Compound, System, Method, Remark, Result
baddeleyite (ZrO2), atom: O with 4 Zr at 2.15 to 2.27 Å, r²SCAN ΔSCF, such values missed their lab check, O 1s binding energy minus its site-averaged value in the defect-free lattice 0.22 eV
Si dangling bond back-bonded to two Si and one O near the HfSiO4/Si(001) interface, "0.6 Å into the Si from interface 2, the lower (001) face of Si against HfSiO4, total charge 0, reaction: Si• + H2O → Si-OH + H", r²SCAN+rVV10, "one path at one site in one model; the bonds that change differ from those named; the released atom ends up bonded, not free; the products have a lower arrangement; not checked against measurements", "FS energy referenced to the separated reactants, neutral dangling bond and gas-phase H2O -0.73 eV"
amorphous InGaZnO4, "O atom (bonded to 1 In, 1 Ga and 1 Zn at 1.89 to 2.18 Å), defect-free, quenched sample 5", r²SCAN, such values missed their lab check; a learned potential made the glass, ¹⁷O quadrupolar coupling constant C_Q 3.59 MHz; quadrupolar asymmetry 0.65
Si0.5Ge0.5(100)-2×1 surface with one hydrogen atom bonded to each end of every dimer, "reaction Ru(tmm)(CO)3 → Ru(tmm)(CO)2* + CO (Ru(tmm)(CO)3 = tricarbonyl(trimethylenemethane)ruthenium), 1.22 nm² periodic slab model", rev-vdW-DF2//r²SCAN+rVV10, not checked against measurements; one random arrangement of the alloy, E(adsorbed products) − E(separated reactants) 0.42 eV; energy of the separated products relative to the separated reactants 0.56 eV; desorption energy E_des of the gas-phase product 0.14 eV
"Mo (110), bare", "reaction C2H5O* + H2O → EtOH + OH* at a full inhibitor layer of ethanol (bound by EtOH → C2H5O* + ½ H2; 5.9 per nm²), 1.54 nm² periodic slab model", rev-vdW-DF2//r²SCAN+rVV10, r2SCAN+rVV10 missed its lab check on layers' densities and losses; a barrierless path may exist; includes a rearrangement of the surface; the reference surface relaxed to a lower form, barrier height measured from the adsorbed state 0.01 eV
interstitial oxygen in amorphous indium gallium zinc oxide (In:Ga:Zn = 1:4:1), "at a site where it rests at charge 0 as a peroxide ion, with O bonded to Zn at 1.96 Å, Ga at 2.08 Å, and O bonded to Ga at 1.88 Å, Zn at 2.08 Å", DD-PBE0, "a learned potential made the glass; not checked against measurements, and a related check on crystals missed; one site in one model", (0/2−) CTL below the CBM 1.29 eV; (0/2−) CTL above the VBM 2.87 eV
"amorphous mixed oxide of indium, gallium and zinc in the atomic proportions 2:1:1", "H atom (of a hydroxyl; nearest O at 0.985 and 1.73 Å; its O has Zn at 1.98 Å (which has 5 O), In at 2.06 Å (5 O)) at interstitial H (charge +1; as a hydroxyl; nearest metals Zn at 2.5 Å, In at 2.5 Å, In at 2.6 Å, Ga at 2.7 Å and In at 3.1 Å)", LAK on r²SCAN geometries, "such values missed their lab check, which had only other elements; a learned potential made the glass", ²H QCC (C_Q) 0.224 MHz; quadrupolar asymmetry 0.10
pseudomorphic monolayer of Ir on Cu(111), -, RPBE, the added element's arrangement is assumed, electron work function 5.53 eV
"W (110), bare", "(cyclopentadienyl)tris(dimethylamido)hafnium adsorbed on a full inhibitor layer of hexafluoroacetylacetone (enol) (bound by Hhfac → C5HO2F6* + ½ H2; 2.0 per nm²), less one molecule per cell,, 1.48 nm² periodic slab model", r²SCAN+rVV10, -, "minimum interatomic distance between C of the adsorbed molecule and W of the substrate surface 2.13 Å; Δz of the precursor's Hf from the undisturbed layer's top heavy atom, positive above it 0.0 Å; net Bader charge of the adsorbed molecule -0.84 e"
cyclo-[C(C(C)(CH3))CHCC(C)CHCH] on Ru(10-11), -, r²SCAN+rVV10//rev-vdW-DF2, the same calculation in rev-vdW-DF2 missed its lab check, E_form using CH4 gas and H2 gas as references 9.62 eV
"wz-CoO(0001) with 5.7 bridging OH nm⁻², as a model of the native oxide on cobalt", "reaction OH* + Hacac → acac* + H2O (Hacac = acetylacetone (enol)), 1.40 nm² supercell, gas pressure 10 Pa", transition-state theory on r²SCAN+rVV10, this method missed its lab check on sticking probabilities, "Arrhenius activation energy for reaction from the adsorbed state (250 °C) 0.10 eV; log10 of the forward prefactor in s⁻¹ at 250 °C, with the adsorbed state as the initial state 12.7; log10 of the first-order rate constant for reaction of the adsorbed species, in s⁻¹, at 250 °C 11.7; base-10 logarithm of the reverse rate coefficient in s⁻¹ at 250 °C 4.2; log10 of the reactive sticking coefficient at 250 °C 0.0"
S at the fcc Ag Σ5 (210)[001] symmetric tilt GB, area per solute atom of 0.75 nm², r²SCAN, only its sign was checked against measurements, "solute-induced change in the work of separation per solute atom in the Rice-Wang model, lowest-energy site on either fracture surface (negative = embrittling) -0.83 eV; Δ(2γ_int), solute at its most stable site on either fracture surface -0.18 J/m²"
aqueous cleavage of the Ge-Ge bond of Ge(GeH3)(OH)2-GeH3 (a cluster model of germanium) by acid hydrolysis with H3O⁺, "extra explicit H2O: 3, etchant: 1 mol/L, pathway: direct, no adduct", PBE0-D3(BJ)/SMD//B3LYP-D4, "this method missed its lab check; probably too high, as the hydronium must stay beside the bond", "Gibbs energy change ΔG for forming the prereaction complex from the separated reactants at 25 °C 10.2 kJ mol⁻¹; Gibbs energy of the transition state relative to the separated reactants (Ge-O forms, Ge-Ge breaks and H transfer, 25 °C) 170.7 kJ/mol; product-complex free energy at 25 °C, referenced to the free reactants 23.3 kJ mol⁻¹"
an isolated pair of neutral C and K atoms, "lowest electronic state found, relative to the separate atoms", scalar-relativistic CCSD(T), not checked against measurements, interaction energy at a separation of 1.4 Å 5.529 eV; interaction energy at a separation of 1.5 Å 3.911 eV; interaction energy at a separation of 1.6 Å 2.702 eV; interaction energy at a separation of 1.8 Å 0.765 eV; interaction energy at a separation of 2 Å -0.862 eV; interaction energy at a separation of 2.2 Å -1.675 eV
Sr-site-substituted SrTiO3 in the perovskite structure (1 Zn per 4 f.u.), "stress-free, space group Pm, pseudocubic axes a ≤ b ≤ c", r²SCAN+rVV10, "this method missed its lab check; the cell is polar, so this may be a frozen ferroelectric's response; omits the quantum motion that keeps real SrTiO3 non-polar", soft phonon frequency for polarization along a 111 cm-1; ω_soft (E ∥ b) 109 cm-1; soft-mode frequency along the c axis 183 cm-1; ratio of the soft-mode dielectric strength to the ionic permittivity along a 0.13; relative contribution of the soft mode to the lattice dielectric constant along b 0.41; ratio of the soft-mode dielectric strength to the ionic permittivity along c 0.20
K single atom + V_Se(top) in free-standing 1H-MoSe2 monolayer, -, r²SCAN+rVV10, not checked against measurements, "ΔE‡ for downward passage through the sheet, relative to the landing site on the upper face 7.86 eV; through-sheet diffusion barrier from below, starting at the landing site 7.40 eV"